transition-state theory on r²SCAN+rVV10 predicts that the reaction O-H* + Ru(chd)(CO)3 → O-Ru(CO)3(chd·H)* (Ru(chd)(CO)3 = tricarbonyl(1,3-cyclohexadiene)ruthenium) at a full inhibitor layer of acetic acid (bound by AcOH + OH* → C2H3O2* + H2O; 3.4 per nm²), less one molecule per cell, on a-SiO2 with a surface OH coverage of 4.1 per nm² (1.45 nm² cell, gas at 10 Pa) (remark: not checked against measurements; an unconfirmed saddle; one patch of a glass that a learned potential made; the slab has a lower form; with estimated vibrations) has a log10 of the pre-exponential factor for the reaction from the adsorbed state in s⁻¹ at 250 °C of 12.5 and a log10 k_fwd (k_fwd in s⁻¹, adsorbed reactant) at 250 °C of -1.0.
r2SCAN meta-GGA gives one F atom replacing one O atom in amorphous In-Ga-Zn oxide (In:Ga:Zn atomic ratio 2:1:3) (at an O site originally bonded to In at 2.05 Å, Zn at 2.16 Å, In at 2.28 Å, In at 2.29 Å, Fermi level at the conduction band minimum, against ½F2 and ½O2) (remark: a learned potential made the glass; not checked against measurements; one site in one model; the ion has left its site, so it's more like an interstitial near a neutral vacancy; in a larger cell the conduction band may take its electrons) an E_f (q = -1) of 1.39 eV.
harmonic transition-state theory on r²SCAN+rVV10//rev-vdW-DF2 gives ligand dissociation Rh(CH3C(O)CHC(CH2)O)(C2H4)2* → Rh(C2H4)2* + CH3C(O)CHC(CH2)O* on the (211) facet of Rh (remark: the same calculation in rev-vdW-DF2 missed its lab check on barriers; the slab's lower magnetic state isn't used) a log10(kf/s⁻¹) at 200 °C of 4.1, a log10(kf/s⁻¹) at 300 °C of 5.7 and a log10(kf/s⁻¹) at 400 °C of 6.9.
LAK predicts that interstitial F in a stack of monoclinic HfO2(010) between TiN(001) electrodes with 7.5 more O per nm² (0.6 Å from the electrode's outer plane at interface 1, 9.4×10¹³ per cm²) (remark: one site in one model; includes a wider rearrangement of the stack; only its sign was checked against measurements) has a ΔΦB,n (> 0 when the effective work function increases) of 0.16 eV.
PW6B95-D3(BJ)//ωB97X-D3(BJ) predicts that the reaction of MoO2I2 with HCOOH to form MoO2(HCOO)I and HI in the gas phase (remark: the same calculation in ωB97M-V missed its lab check on transition metals' reaction enthalpies) has a ΔrH(298 K) of 33.1 kJ/mol.
transition-state theory on HSE06-D3(BJ)//r²SCAN+rVV10 predicts that the reaction [C6H6N]* + Mo(C6H6)2 → [C6H6N]Mo(C6H6)* + C6H6 at a full inhibitor layer of aniline (bound by aniline + OH* → C6H6N* + H2O; 4.5 per nm²) on a-Al2O3 with a surface OH coverage of 7.2 per nm² (1.11 nm² cell, gas at 10 Pa) (remark: not checked against measurements; a higher saddle may lie on the way; a structure isn't fully relaxed; from a constrained structure, not a true saddle; one patch of a glass that a learned potential made; the slab has a lower form; with estimated vibrations) has a log10 of the fraction of impinging molecules that react at 250 °C of -51.9.
RPBE//r²SCAN+rVV10 predicts that the reaction N-H* + SiH3(NMe2) → N-SiH3* + HNMe2 (first ligand exchange) on β-Si3N4(0001) functionalized with 6.0 NH2 and 6.0 NH per square nanometer (1.50 nm² cell) (remark: r2SCAN+rVV10 missed its lab check on barriers) has an intrinsic activation energy (adsorbed state to transition state) of 1.47 eV, a TS energy relative to isolated reactants of 1.63 eV, a reverse activation energy relative to the adsorbed products of 1.31 eV and an overall energy barrier including desorption (largest rise from any state to a subsequent one) of 1.63 eV.
RPBE on r²SCAN geometries predicts that Au_i in amorphous Ni50Zr50 (relaxed from the largest voids, mean over sites) (remark: not checked against measurements; a learned potential made the glass) has a solution energy relative to bulk Au of -0.52 eV.
HSE06-D3(BJ)//r²SCAN+rVV10 gives the reaction GeCl4(g) + H* → GeCl3* + HCl(g) (exchange with a surface group; the two bonds swap partners) at a surface Si atom on Si(001)-(2×1):H (2.36 nm² cell) (remark: not checked against measurements) an adsorption energy before reaction (negative if bound) of -0.48 eV, an energy of reaction between isolated reactants and isolated products of -0.52 eV, a reaction energy ΔE, separated reactants → adsorbed products (before desorption) of -0.69 eV and a product desorption energy of 0.17 eV.
DD-PBE0 on HSE06 geometries predicts that an iron-for-gallium substitution in GaInO4Zn in P2/m, #10 (Ga and Zn ordered in rows, charge +1, spin 2, about Cs symmetry, nucleus: Zn with 4 O at 1.97 to 2.00 Å, 3.33 Å from the atom with the most spin, mean of 2 alike) (remark: the sign means little, as η is near 1) has a CQ(⁶⁷Zn) of 7.90 MHz.
ωB97M-V//ωB97X-D3(BJ) predicts that the gas-phase ion-pair formation e⁻ + Ni(CO)3(NCMe) → Ni(CO)2(NCMe)⁻ + CO⁺ + e⁻ (NCMe: acetonitrile) (remark: not checked against measurements) has a reaction threshold energy from thermochemistry at 0 K of 15.04 eV.
r²SCAN-D4//PBE0-D3(BJ) predicts that the gas-phase reaction [MoCp(CO)3]2 → 2 MoCp(CO)3 (remark: not checked against measurements) has a ΔH_diss at 298 K of 165.4 kJ/mol.
rev-vdW-DF2 predicts that the reaction TiNF2* → TiF2* + N* on N/Ti-terminated TiN(100) (remark: this method missed its lab check) has a transition-state energy relative to the adsorbed reactant of 2.73 eV.
r²SCAN ΔSCF predicts that C on O's site next to C on O's site in HfZrO4 in Pc (polar orthorhombic phase, Hf and Zr in alternate (001) planes, charge +2, on the O site with 2 Hf at 2.04 to 2.13 Å and 1 Zr at 2.17 Å and the O site with 2 Hf at 2.04 to 2.14 Å and 1 Zr at 2.17 Å, atom: Hf with 5 O at 1.96 to 2.16 Å and 2 C at 2.29 to 2.31 Å, 2.3 Å from the defect) (remark: such values missed their lab check, which had only other elements; the frozen core may make Hf's shifts 10 to 20% too large) has a ΔBE(Hf 4f) vs. defect-free bulk of 0.16 eV, a Hf 4f initial-state CLS vs. defect-free bulk of 0.22 eV and a final-state relaxation contribution to the Hf 4f BE shift from the perfect-lattice value of -0.06 eV.
r2SCAN meta-GGA predicts that interstitial molybdenum in t-O2Zr (remark: this charge state isn't settled) has a closest molybdenum–oxygen distance, charge state +3 of 2.09 angstrom and a closest molybdenum–oxygen distance, charge state +2 of 2.12 angstrom.
optB88-vdW//rev-vdW-DF2 predicts that CH3C(O)O* + O* → CH2C(O)O* + OH* on Co(0001) (remark: the same calculation in rev-vdW-DF2 missed its lab check) has an Ea relative to separately adsorbed reactants of 1.40 eV.
r²SCAN+rVV10 gives a free film of brookite (Pbca) TiO2 (with water at a chemical potential of -1.5 eV from a free molecule's energy at 0 K, from bulk and surface energies alone) (remark: this method missed its lab check; probably wrong, as the bulk phases come out in the wrong order) a thickness above which it is more stable than the rutile (P42/mnm) phase (at that phase's density) of 5.9 nm.
r²SCAN+rVV10 predicts that polar orthorhombic HfO2 (space group 29) with cation-site Nd at 6.25% and compensating O vacancies on 1.56% of the O sublattice (stress-free, one quasi-random Hf30Nd2O63 cell) has a mean qB(Nd) of 2.20 e, a mean qB(Hf) of 2.73 e and a mean qB(O) of -1.37 e.
B2GP-PLYP-D3(BJ)//ωB97X-D3(BJ) predicts that the gas-phase dissociative electron attachment e⁻ + ClO3 → ClO2⁻ + O (remark: not checked against measurements) has a reaction threshold energy from thermochemistry at 0 K of -0.62 eV.
rev-vdW-DF2 predicts that the reaction CCCC* → 2 C2* on Si-terminated NiSi2(111) (remark: the surface itself rearranges) has a C–C distance at the transition state (breaking bond) of 2.20 angstrom, an absolute value of the transition-state imaginary frequency, frozen slab of 327 cm^-1, a transition-state net Bader charge of the adsorbate of -3.69 e and a change in forward activation energy on including zero-point energy of -0.06 eV.
HSE06 on r²SCAN geometries predicts that an O atom (bonded to 2 In and 2 Zn; 3.22 Å from the defect) at an O vacancy holding two H (charge +2; as one H on metal and a hydroxyl; the missing O was bonded to 1 In, 2 Ga and 1 Zn; nearest metals Zn at 1.8 Å, In at 2.0 Å, Ga at 2.4 Å, Ga at 2.8 Å and Ga at 3.2 Å) in amorphous In-Ga-Zn oxide (In:Ga:Zn = 1:2:1) (remark: such values missed their lab check; a learned potential made the glass; includes a lasting rearrangement of the glass; the sign means little, as η is near 1) has a C_Q (e²qQ/h) of ¹⁷O of -2.23 MHz.
r²SCAN-D4/SMD//B3LYP-D4 gives the aqueous reaction of HF with Ti(OH)3-NHTi(OH)3 (a model cluster for the oxidised surface of titanium nitride) that breaks the Ti–N bond (3 further explicit waters, etchant at 1 mol/L, a path on which the metal first binds the new group) (remark: this method missed its lab check; includes the metal's uptake of water; the metal may hold too few waters; forms with a further bridge, which can be much lower, were left out) a ΔG(separated reactants → reactant complex) at 25 °C of -37.7 kJ/mol, a G_rel of the 1st TS (forming Ti–F bond, 25 °C, zero at separated reactants) of -25.6 kJ/mol, a ΔG of the intermediate vs. separated reactants (bond intact, new ligand other than H2O on the metal, 25 °C) of -52.3 kJ/mol, a Gibbs energy of the Ti–N cleavage transition state (TS2) at 25 °C measured from the reactants at infinite separation of -36.7 kJ/mol and a relative Gibbs energy of the post-reaction complex (25 °C, separated reactants as zero) of -115.5 kJ/mol.
HSE06 ΔSCF on r²SCAN+rVV10 geometries gives a surface Hf atom (bonded to 4 O, and to Br of the adsorbate; 0.8 Å below the adsorbate-free surface's top heavy atom) beside reacted HBr (split into Br (on Hf) and H (on O)) on HfO2(001) (monoclinic, clean surface) (coverage 0.95 per nm²) (remark: its lab check passed, but had no case like this; the surface is metastable, as it has a lower form; its calibration, in a metal, may not carry over; other products may be lower; less sure for a transition metal in a compound) a binding energy Eb of the hafnium 4f7/2 level with respect to the vacuum level of the surface without adsorbates (calibrated to one measured line) of 22.03 eV.
r2SCAN meta-GGA predicts that Ru in P63/mmc, #194 (under a constant hydrostatic pressure of 8 GPa, in tension along [0001], other stresses relaxed, stress and strain counted from the hydrostatic state) has a lowest phonon frequency at 5% tensile strain (small-supercell wavevectors, translational modes excluded, negative if imaginary) of 3.27 THz and a lowest phonon frequency at 7.5% tensile strain (small-supercell wavevectors, translational modes excluded, negative if imaginary) of 1.25 THz.